r²SCAN gives HfO4Zr [I41md] (for T = 300 K) a lattice thermal conductivity within one 100 nm grain (a) of 3.0 W/(m K), a lattice thermal conductivity within one 100 nm grain (b) of 3.0 W/(m K) and a lattice thermal conductivity within one 100 nm grain (c) of 2.6 W/(m K).
r2SCAN+rVV10 gives O3Tl4 [P21/m] an energy of formation of -0.8 eV/atom.
r²SCAN predicts that GePtS [Pca21] (for T = 600 K) has a frequency below which heat is carried in 100 nm grains (50%) of 75 cm-1 and a frequency below which heat is carried in 100 nm grains (90%) of 125 cm-1.
r2SCAN + spin-orbit coupling predicts that conduction electrons in BaF6Zr [Cmme] (remark: The electrons are so heavy that they may hop rather than move in bands, which the calculation assumes) has a Seebeck coefficient at 900 K (doping 1e+18 per cm³) of -840 μV/K, a Seebeck coefficient at 900 K (doping 1e+19 per cm³) of -641 μV/K, a Seebeck coefficient at 900 K (doping 1e+20 per cm³) of -443 μV/K and a Seebeck coefficient at 900 K (doping 1e+21 per cm³) of -244 μV/K.
r²SCAN gives AgO3Sb [Fd-3m] an energy above hull of 0.0 meV/atom, a cohesive energy of 3.94 eV/atom, a density of 6.78 g/cm³ and a formation energy with spin-orbit coupling of -1.140 eV/atom.
r2SCAN+U gives CuMn2CrO6 [P1] (at 300 K) a frequency below which heat is carried in 100 nm grains (50%) of 109 cm-1 and a frequency below which heat is carried in 100 nm grains (90%) of 252 cm-1.
r²SCAN predicts that ZnGaAlSe4 [I-4] has a rms displacement at 298 K (Zn, c) of 0.115 Å, a rms displacement at 298 K (Zn, perpendicular to c) of 0.110 Å, a rms displacement at 298 K (Ga, c) of 0.093 Å, a rms displacement at 298 K (Ga, perpendicular to c) of 0.105 Å, a rms displacement at 298 K (Al, c) of 0.098 Å and a rms displacement at 298 K (Al, perpendicular to c) of 0.096 Å.
r²SCAN gives Li16Nb2ON8 [R-3] (at 300 K) a frequency below which heat is carried in 100 nm grains (50%) of 105 cm-1 and a frequency below which heat is carried in 100 nm grains (90%) of 239 cm-1.
r2SCAN+rVV10 and r2SCAN predicts that In2Se4Zn [P-42m] has a mean longitudinal polar phonon of 24 meV.
r²SCAN gives CaNb2O4 [Pbcm] a rms displacement at 298 K (O, a) of 0.065 Å, a rms displacement at 298 K (O, b) of 0.064 Å and a rms displacement at 298 K (O, c) of 0.067 Å.
r2SCAN+rVV10 gives Cl2NbS2 [C2/m] (for T = 600 K) a lattice thermal conductivity (a) of 3.6 W/(m K), a lattice thermal conductivity (b) of 5.6 W/(m K) and a lattice thermal conductivity (c) of 0.96 W/(m K).
r2SCAN+U gives F6MnSrZn [P312] (for T = 300 K) a lattice thermal conductivity within one 100 nm grain (a) of 2.3 W/(m K), a lattice thermal conductivity within one 100 nm grain (b) of 2.3 W/(m K) and a lattice thermal conductivity within one 100 nm grain (c) of 2.0 W/(m K).
r2SCAN + spin-orbit coupling gives mobile holes (h⁺) in MoN2Zn [P63/mmc] (remark: The undoped crystal's own electrons and holes change the coefficient by 10 μV/K or more up to 10¹⁹ per cm³ at 600 K and up to 10¹⁹ at 900 K, and the second set's often at heavier doping and lower temperature too. Those values, of which some even have their sign reversed, hang on the gap, and on giving electrons and holes the same relaxation time. r2SCAN usually makes a gap too narrow. HSE06 gives these bands a gap of 0.98 eV) a Seebeck coefficient at 300 K (doping 1e+18 per cm³) of 459 μV/K, a Seebeck coefficient at 300 K (doping 1e+19 per cm³) of 264 μV/K, a Seebeck coefficient at 300 K (doping 1e+20 per cm³) of 99 μV/K and a Seebeck coefficient at 300 K (doping 1e+21 per cm³) of 22 μV/K.
r2SCAN+U + spin-orbit coupling predicts that conduction electrons in CoO3Y [Pnma] has a Seebeck coefficient at 300 K (doping 1e+18 per cm³) of -659 μV/K, a Seebeck coefficient at 300 K (doping 1e+19 per cm³) of -461 μV/K, a Seebeck coefficient at 300 K (doping 1e+20 per cm³) of -270 μV/K and a Seebeck coefficient at 300 K (doping 1e+21 per cm³) of -121 μV/K.
r2SCAN + spin-orbit coupling predicts that mobile holes (h⁺) in AsF3O [P1] has a Seebeck coefficient at 900 K (doping 1e+18 per cm³) of 799 μV/K, a Seebeck coefficient at 900 K (doping 1e+19 per cm³) of 600 μV/K, a Seebeck coefficient at 900 K (doping 1e+20 per cm³) of 402 μV/K and a Seebeck coefficient at 900 K (doping 1e+21 per cm³) of 203 μV/K.
r2SCAN+U and HSE06 predicts that F7MnSc [P21] (remark: signs depend on the cell's orientation) has a piezoelectric stress coefficient (e14) of -0.01 C/m², a piezoelectric stress coefficient (e16) of 0.13 C/m², a piezoelectric stress coefficient (e21) of -0.02 C/m², a piezoelectric stress coefficient (e22) of -0.01 C/m², a piezoelectric stress coefficient (e23) of -0.07 C/m² and a piezoelectric stress coefficient (e25) of 0.01 C/m².